Computed values

At the rVV10 level, a neutral iodine-site vacancy (site 1 of 2) in PtBr2I2 (space group P-1, triclinic) (30-atom supercell, referenced to the pure elements) shows a defect formation energy of 2.03 eV.
At the r2SCAN level, a chlorine atom occupying a selenium lattice site (next to 5 Ag and 1 Te) in ordered Ag2Te0.5Se2.5 (space group I4/m, tetragonal) (site fraction 1/15) shows a density of states within about 0.4 eV of the Fermi level of 0.430 states/eV per atom.
At the HSE06 level, the (100) surface of WTiSiGe3 (space group C2) (4.2 Å film) shows a density of states within about 0.2 eV of the Fermi level of 0.408 states/eV per atom.
At the mTASK level, a freestanding sheet of Zr6S3Se8Cl (intermediate pair configuration) (remark: doubtful) shows a net spin moment of the cell of 0.006 μB.
At the MS1 level, the (001) surface of TlHgCl3 (space group Pnma, orthorhombic) (t_film = 13.9 Å) shows an electron affinity of 3.37 eV.
According to LDA, the (110) surface of Mg3Sc4Al (space group P4/mmm, tetragonal) (t_film = 12.3 Å) has a density of states within about 0.2 eV of the Fermi level of 1.301 states/eV per atom.
At the HSE06 level, a neutral copper-on-platinum antisite (next to 11 Cu and 1 Pt) in Pt3Cu8 (space group C2/m, monoclinic) (cell size N_atoms = 33) (remark: doubtful: the k-mesh, or the interpolation on it, may be too coarse) shows a density of states within about 0.4 eV of the Fermi level of 0.220 states/eV per atom.
At the r²SCAN+SOC level, a neutral W-on-Mo antisite (site 1 of 4) in W3Mo5 (space group P4mm) (32-atom cell) shows a density of states within about 0.4 eV of the Fermi level of 0.529 states/eV per atom.